DFT results

Crystal & Space group & System & Method & Remark & Result \\
\hline
an isolated pair of neutral Ni and As atoms & - & lowest electronic state found, spin-unrestricted & scalar-relativistic r²SCAN & - & ⟨S²⟩(R = 0.6 Å) 0.76; ⟨S²⟩(R = 0.7 Å) 0.76; ⟨S²⟩(R = 0.8 Å) 0.76; ⟨S²⟩(R = 0.9 Å) 0.88; ⟨S²⟩(R = 1 Å) 3.75; ⟨S²⟩(R = 1.1 Å) 3.76 \\
outward migration of atomic fluorine at the silicon-terminated (10-12) surface of TaSi2 & - & F_sub → F_ads at 1.0 atoms nm⁻², minimum-energy sites, subsurface site taken within the first 2.15 Å & rev-vdW-DF2 & not checked against measurements; a host atom moved far off its site & overall ΔE‡ (no ZPE correction) 0.22 eV; ΔE_ZPE (transition state minus initial state) -0.01 eV; kinetic prefactor (300 °C) 5.1e+12 s⁻¹ \\
free-standing 2H-WS2 monolayer with Ta at the W site & - & - & rev-vdW-DF2 & - & favoured charge state q for E_F in the middle of the gap -1 e \\
α-cristobalite SiO2(101) with 4.9 single silanols per nm² & - & etch step (*O)3Si(NH2) + H2O(g) → (*O)2Si(NH2)(OH) + *OH (H2O breaking the Si-O back bond), 1.63 nm² cell & r²SCAN+rVV10 & - & Δμ_⊥ per cell (initial surface → adsorbed products, outward positive) -0.03 e Å \\
amorphous In-Ga-Zn oxide (In:Ga:Zn = 4:2:3) & - & Zn atom (bonded to 4 O; to 3 O without the defect; 2.46 Å from the defect) at interstitial H (charge -1; as a hydroxyl; nearest metals Ga at 2.4 Å, Zn at 2.5 Å, Ga at 2.8 Å, Ga at 2.9 Å and In at 3.0 Å) & HSE06 on r²SCAN geometries & such values missed their lab check; a learned potential made the glass; it may ionize in a larger cell; metals trap two of the electrons, and in HSE06 such forms are almost never as stable as charge +1; includes a lasting rearrangement of the glass & ⁶⁷Zn quadrupole coupling constant (C_Q) -28.4 MHz \\
indium gallium oxide (amorphous, 1 In per 1 Ga) & - & O atom (bonded to 2 In and 2 Ga; 2.82 Å from the defect) at an O vacancy (charge 0; the missing O was bonded to 1 In and 2 Ga; nearest metals Ga at 1.6 Å, In at 1.6 Å, Ga at 2.7 Å, Ga at 3.0 Å and In at 3.2 Å) & DFT (r2SCAN) & not checked against measurements; a learned potential made the glass; with the core hole its sign may differ & initial-state oxygen 1s core-electron binding energy minus its mean value in the film without defects -0.36 eV; initial-state ΔBE(O 1s) vs. the same atom without the defect -0.20 eV \\
amorphous SiC:H dielectric whose H atomic fraction is 42% (represented by Si40C44H60) & - & reaction Si-C + H2 → Si-H + H-C of one molecule with one Si-C bond, at one 1.89 Å bond picked as typical, with the attacked Si bonded to 4 C, and the leaving C to 2 H and 2 Si at angles of 105°, 107° and 115° to the bond, in the product & r²SCAN+rVV10 & the glass is a bond-switching model & partial charge of the attacked silicon from Bader analysis 2.73 e; Bader charge on the leaving C atom -0.76 e; partial charge (Bader) on the attacking H of the molecule -0.67 e; net atomic charge of the transferred H from Bader analysis 0.03 e \\
TiO2(110) (rutile, initially clean) following 1:2 O-to-F exchange of 3.5 O/nm² & - & reaction O(surface) + F2(g) → 2 F(surface) + 1/2 O2(g), 1.15 nm² slab cell & r²SCAN+rVV10 & not checked against measurements; sensitive to the slab's thickness & mean energy of reaction for building up this coverage from zero -4.90 eV \\
sapphire (Al2O3) & - & N_i, charge +2, spin 1/2, about C1 symmetry, nucleus: O with 1 N at 1.33 Å and 3 Al at 1.90 to 2.13 Å, 1.33 Å from the atom with the most spin & hybrid DFT (HSE06) & a lower, rearranged state exists & ¹⁷O principal hyperfine coupling constant (smallest in magnitude) 9.96 MHz; principal component of A(¹⁷O) with the second-largest magnitude 12.2 MHz; ¹⁷O principal hyperfine coupling constant (largest in magnitude) -51.5 MHz; core correction A_1c to the ¹⁷O Fermi-contact hyperfine coupling 14.1 MHz \\
C2H4 adsorbed on bare Ru(0001) & - & coverage 0.99 per nm², intact & vdW-DF2 & - & minimum C-Ru distance between adsorbate C and surface Ru 2.34 Å \\
clean Cu(111) & - & thiophene adsorbed, in-plane cell area 0.88 nm² & r²SCAN+rVV10 & - & d(S_ads–Cu_surf), shortest 2.48 Å; net QTAIM (Bader) charge of the adsorbed species 0.05 e \\
amorphous HfO2 with 6.7 OH per nm² & - & surface Hf atom (bonded to 6 O, and to O of the adsorbate; 3.2 Å below the adsorbate-free surface's top heavy atom) beside intact adsorbed iPrOH, coverage 0.84 per nm² & r²SCAN ΔSCF on r²SCAN+rVV10 geometries & its lab check passed, but had no case like this; one small patch, and a learned potential made the glass; less sure for a transition metal in a compound & Hf 4f7/2 chemical shift referenced to the substrate's own Hf 4f7/2 line 0.28 eV; Hf 4f7/2 CLS in the initial-state approximation, relative to the substrate peak 0.18 eV; final-state contribution to the Hf 4f7/2 core-level shift relative to the substrate peak 0.10 eV \\
molecular O2 interstitial defect in amorphous InZnO (In/Zn = 1/5) & - & at a site beside a void where it rests at charge 0 as a triplet O2 molecule, with O bonded to Zn at 2.35 Å, Zn at 2.46 Å, and O bonded to Zn at 2.43 Å & DD-PBE0 & a learned potential made the glass; not checked against measurements, and a related check on crystals missed; one site in one model & (0/-2) level's depth below the conduction band minimum 0.98 eV; (0/-1) level's depth below the conduction band minimum 1.03 eV; (-1/-2) level's depth below the conduction band minimum 0.92 eV \\
an isolated pair of neutral Be and Mo atoms & - & lowest electronic state found, head-on collision, by centre-of-mass energy & scalar-relativistic Hartree-Fock & not checked against measurements & distance of closest approach r_0 at E = 1000 eV 0.3536 Å; distance of closest approach r_0 at E = 3000 eV 0.2112 Å \\
adsorbed SiI3OC(CH3)(CHC(CH3)(O)) on CoSi2(111) with Si termination & - & - & r²SCAN+rVV10//rev-vdW-DF2 & the same calculation in rev-vdW-DF2 missed its lab check on binding energies; a lower, chelated state may have been missed & harmonic Gibbs free energy of adsorption at 10 Pa and 200 °C -0.13 eV; harmonic Gibbs free energy of adsorption at 10 Pa and 300 °C 0.20 eV; harmonic Gibbs free energy of adsorption at 10 Pa and 400 °C 0.54 eV \\
Si4O5N2-covered Si(001) & - & O atom (bonded to 2 Si at 1.63 to 1.65 Å with an angle of 120°; 5.2 Å from the defect's centre; 1.9 Å into the Si from the interface) at interstitial H (charge 0; spin moment 1 μB; 0.4 Å into the Si from the interface) in a stack & PBEsol ΔSCF on HSE06 geometries & atoms' shifts narrowly missed their lab check; one small model of the interface & initial-state part of the defect-induced O 1s BE shift (same atom, with vs. without the defect) 0.01 eV; final-state component of the O 1s CLS vs. the same atom in the defect-free cell 0.00 eV \\
A-type La2O3 & - & Vac_O, O site type: 6 × La at mean 2.73 Å, spin polarization 1 μB at q = +1 and 0 μB at q = 0 & HISS & this method missed its lab check & (+1/0) level relative to the valence band maximum 4.69 eV; donor ionization energy (+1/0) 1.20 eV \\
the reaction CH3NCH2* + O* → CH3NCH* + OH* on Mo(111) & - & - & RPBE//rev-vdW-DF2 & not checked against measurements & reaction energy for separately adsorbed reactants and products 0.43 eV \\
monoclinic Ga2O3 & - & C_O-Ge_Ga associate, charge -1, on the O site with 4 Ga at 1.87 to 2.07 Å and the Ga site with 4 O at 1.84 to 1.87 Å, atom: Ge with 3 O at 1.81 to 1.83 Å and 1 C at 1.82 Å, part of the defect & PBEsol ΔSCF on r²SCAN geometries & such values missed their lab check & ΔE_B(Ge 2p) relative to Ge_Ga (q = +1) -1.75 eV \\
surface reaction Mo(NH2)Cl4(ads) → Mo(NH)Cl4(ads) + H(ads) on the Mo/N-terminated (001) plane of β-Mo2N & - & - & harmonic transition-state theory on optB88-vdW//rev-vdW-DF2 & the same calculation in rev-vdW-DF2 missed its lab check on barriers & log10 k_fwd (s⁻¹) at 200 °C 0.8; log10 k_fwd (s⁻¹) at 300 °C 3.0; log10 k_fwd (s⁻¹) at 400 °C 4.5; lg(k_rev/s⁻¹) at 300 °C, site-normalised, unit coverages 1.8 \\
gas-phase dissociation GaH3(thf)⁺ → GaH3⁺ (as loosely held pieces) + THF & - & thf: tetrahydrofuran & ωB97M-V//ωB97X-D3(BJ) & not checked against measurements & dissociation energy at 0 K 2.27 eV \\
Be/Ge co-substituted wurtzite AlN with cation-site fractions of 25% Be and 25% Ge & - & σ = 0, single SQS configuration, Al24Be12Ge12N48 & r²SCAN+rVV10 & this method missed its lab check & in-plane optical dielectric constant (perpendicular to c) 4.64; out-of-plane optical dielectric constant (parallel to c) 4.81 \\
Si vacancy near the interface of SiO2 on Si(001) under 1.5% biaxial compression & - & site with 4 bonded Si neighbours, 2.1 Å into Si from interface 1 & DFT (r2SCAN) & one site in one model; the same calculation in HSE06 missed its lab check & (+1/0) charge transition level above the Si VBM 0.17 eV; (0/-1) charge transition level above the Si VBM 0.26 eV \\
orthorhombic ZrSi2 & Cmcm & Cu_Si, Wyckoff 4c site of Si, shortest interatomic distance 2.60 Å (to Si) & LAK + defect scattering theory & not checked against measurements & average residual resistivity per at.% over crystal directions, dilute limit 22.7 μΩ cm per at.% \\
gaseous LaCl3(NCMe) & - & name: (acetonitrile)trichlorolanthanum & binary-encounter-Bethe (BEB) theory on Hartree-Fock orbitals with an ωB97M-V threshold & not checked against measurements; Hartree-Fock's electronic state may differ from DFT's & total ionization cross section at an incident electron energy of 12 eV 0.761 Å²; total ionization cross section at an incident electron energy of 15 eV 3.82 Å²; total ionization cross section at an incident electron energy of 20 eV 8.48 Å²; total ionization cross section at an incident electron energy of 30 eV 14.6 Å²; total ionization cross section at an incident electron energy of 50 eV 19.7 Å²; total ionization cross section at an incident electron energy of 70 eV 20.6 Å² \\
a-InGaZnO (In:Ga:Zn = 4:1:1) & - & Zn atom (bonded to 4 O at 1.92 to 2.14 Å), quenched sample no. 2, free of defects & DFT (r2SCAN) & such values missed their lab check; a learned potential made the glass; the sign means little, as η is near 1 & ⁶⁷Zn quadrupole coupling constant (C_Q) 34.1 MHz; η (EFG) 0.94 \\
amorphous In-Ga-Zn oxide (In:Ga:Zn = 1:2:1) & - & O atom (bonded to 1 In and 2 Ga; 1.59 Å from the defect) at interstitial H (charge -1; as a hydroxyl; nearest metals Ga at 2.5 Å, Ga at 2.6 Å, Ga at 2.6 Å, In at 2.7 Å and Ga at 3.4 Å) & HSE06 on r²SCAN geometries & such values missed their lab check; a learned potential made the glass; metals trap two of the electrons, and in HSE06 such forms are almost never as stable as charge +1; includes a lasting rearrangement of the glass & ¹⁷O quadrupole coupling constant (C_Q) 3.41 MHz \\
a-InGaZnO (In:Ga:Zn = 1:1:4) & - & Zn atom (bonded to 5 O; 2.49 Å from the defect) at interstitial H (charge -1; as a hydroxyl; nearest metals In at 2.4 Å, Zn at 2.5 Å, In at 2.6 Å, Zn at 2.6 Å and Ga at 3.5 Å) & DFT (r2SCAN) & not checked against measurements; a learned potential made the glass; it may ionize in a larger cell; metals trap two of the electrons, and in HSE06 such forms are almost never as stable as charge +1; without the cell's charged background, about 0.2 eV higher per unit of positive charge; with the core hole its sign may differ & initial-state zinc 1s core-electron binding energy minus its mean value in the film without defects -0.46 eV; initial-state ΔBE(Zn 1s) vs. the same atom without the defect -0.13 eV \\
gaseous ZnBr2 & - & name: zinc dibromide & binary-encounter-Bethe (BEB) theory on Hartree-Fock orbitals with an ωB97M-V threshold & not checked against measurements & ⟨σ_ion v⟩ for Maxwellian electrons at kT_e = 2 eV 2.9e-16 m³/s; ⟨σ_ion v⟩ for Maxwellian electrons at kT_e = 3 eV 2.6e-15 m³/s; ⟨σ_ion v⟩ for Maxwellian electrons at kT_e = 5 eV 1.7e-14 m³/s; ⟨σ_ion v⟩ for Maxwellian electrons at kT_e = 10 eV 8.3e-14 m³/s \\
gaseous GeCl3(acac)⁻ & - & doublet, anion of: (acetylacetonato)trichlorogermane & ωB97X-D3(BJ) & - & max. Hirshfeld spin on any one Cl atom 0.01; Hirshfeld spin population on the acetylacetonato ligand 0.97 \\
bare amorphous InGaZnO4 & - & surface Ga atom (bonded to 4 O; 1.2 Å below the surface's top heavy atom; one of 4 alike) & r²SCAN ΔSCF on r²SCAN+rVV10 geometries & its lab check passed, but had no case like this; one small patch, and a learned potential made the glass; its calibration, in a metal, may not carry over & Ga 2p3/2 BE (vs. E_vac, one-point calibration to experiment) 1123.17 eV \\
interstitial C near the interface of SiO2 on 4H-SiC(1-100) & - & 1.1 Å into the amorphous SiO2 from interface 1, bonded to 1 C + 1 O at charge +2, bonded to 1 O + 2 Si at charge -2 & hybrid DFT (HSE06) & one site in one model & total spin magnetic moment (q = +1) 1 μB; shortest bond length of the C atom, to O, charge state +1 1.265 Å; IAO atomic charge of C for the defect in charge state +1 0.33 e; largest local magnetic moment by Hirshfeld analysis, on C, charge state +1 0.58 μB \\